At the PET-OMat-S+D3(BJ) (machine-learned potential) level, a neutral indium vacancy defect in InGaAl2N4 (No. 111) (32-atom host supercell, chemical potentials taken from the elemental phases) shows an energy of formation of 6.11 eV.
At the SevenNet-l3i5 (machine-learned potential) level, a neutral arsenic-on-cobalt antisite in cobalt diarsenide (CoAs2) (No. 2) (supercell of 36 atoms, under cobalt-rich conditions) shows an energy of formation of 2.31 eV.
At the vdW-DF-C09 level, a neutral aluminum-on-carbon antisite in antiperovskite Sc3AlC (40-atom host supercell, chemical potentials taken from the elemental phases) (remark: doubtful: it includes the strain energy of another functional's geometry) shows an energy of formation of 6.22 eV.
At the DFT-PBE level, a neutral ruthenium vacancy defect in CsCl-type ruthenium aluminide (supercell of 32 atoms, under aluminum-rich conditions) (remark: doubtful: it includes the strain energy of another functional's geometry) shows an energy of formation of 0.25 eV.
At the PET-OMat-S (machine-learned potential) level, a neutral carbon-on-nitrogen antisite in Nb2CN (No. 164) ((0001) biaxial strain ε = +2%, 36-atom cell, relative to the pure elements) shows an energy of formation of 1.24 eV.
At the SCAN level, neutral oxygen in an interstitial position in C15 MgCu2 (supercell of 24 atoms, under copper-rich conditions) (remark: doubtful: it includes the strain energy of another functional's geometry) shows an energy of formation of -2.21 eV.
At the MS2 level, a neutral boron vacancy defect in a sheet of boron nitride (BN) (supercell of 32 atoms, under nitrogen-rich conditions) (remark: doubtful: it includes the strain energy of another functional's geometry) shows an energy of formation of 7.43 eV.
According to DFT-PBE, a neutral copper-on-titanium antisite in TiCuAl (No. 156) (27-atom host supercell, chemical potentials taken from the elemental phases) has an energy of formation of 0.10 eV.
At the DFT-r2SCAN level, a neutral iron-on-boron antisite in diiron boride (Fe2B) (No. 140) (supercell of 24 atoms, under iron-rich conditions) (remark: doubtful: it includes the strain energy of another functional's geometry) shows an energy of formation of 3.28 eV.
According to DFT-PBE, a neutral aluminum vacancy defect in Al2NP (No. 166) (28-atom host supercell, chemical potentials taken from the elemental phases) (remark: doubtful: it includes the strain energy of another functional's geometry) has an energy of formation of -1.46 eV.
According to MACE-MPA-0 (machine-learned potential), a neutral tellurium vacancy defect in a sheet of HfSTe (supercell of 36 atoms at an in-plane biaxial strain of +2%, chemical potentials of the pure elements) has an energy of formation of 1.60 eV.
At the DFT-PBEsol level, a neutral native silicon interstitial in ordered Ge2.5Si0.5N4 (No. 82) (28-atom host supercell, chemical potentials taken from the elemental phases) (remark: doubtful: it includes the strain energy of another functional's geometry) shows an energy of formation of 4.19 eV.
According to DFT-r2SCAN, a neutral aluminum-on-copper antisite in Pt2CuAl (No. 123) (32-atom host supercell, chemical potentials taken from the elemental phases) (remark: doubtful: it includes the strain energy of another functional's geometry) has an energy of formation of -1.62 eV.
At the PBE+D3(BJ) level, a neutral sulfur vacancy defect (site 2 of 4) in Mo3ReS8 (No. 25) (24-atom host supercell, chemical potentials taken from the elemental phases) shows an energy of formation of 1.68 eV.
According to r2SCAN+D4, neutral hydrogen in an interstitial position in LiSi2N3 (No. 36) (36-atom host supercell, chemical potentials taken from the elemental phases) (remark: doubtful: it includes the strain energy of another functional's geometry) has an energy of formation of 3.18 eV.
At the PBE+D3(BJ) level, a neutral Se-on-W antisite (next to 6 Se) in WMoSe3Te (P3m1) (36-atom cell, from the pure elements) shows an energy of formation of 4.24 eV.